Crystal & Space group & Functional & Remark & Maximum zone-center phonon frequency (no LO-TO splitting) [1/cm] \\
\hline
monoclinic ScCd$_2$NaSe$_3$S & #8 & MACE-MPA-0+D3(BJ) (machine-learned potential) & without LO-TO splitting & 329 \\
monoclinic ScGe$_2$InSeS$_4$ & #8 & MACE-MPA-0 (machine-learned potential) & without LO-TO splitting & 259 \\